Computed values

GGA-PBE run on cubic ordered PbTe0.25S0.75 (space group No. 221) finished: shear modulus (Hill average) = 27.40 GPa, Young's modulus (Hill average) = 68.92 GPa, Poisson's ratio (Hill average) = 0.257, longitudinal speed of sound in a polycrystal = 3.365 km/s, transverse speed of sound in a polycrystal = 1.923 km/s, elastic Debye temperature = 205.9 K
revPBE run on rock-salt PbSe (110) surface (space group No. 225), 8.6 Å slab finished: electron affinity = 3.2 eV [experiment: PbSe (Fm-3m): electron affinity = 4.2 eV]
GGA-PBEsol run on BiInSe3, sheet finished: lattice constant a = 4.029 Å, height between the outermost atoms = 6.644 Å
PBE+D3(BJ) run on 2H-WSe2 finished: lattice constant a = 3.278 Å, lattice constant c = 12.79 Å [experiment: a = 3.29, c = 12.95 Å (hexagonal)]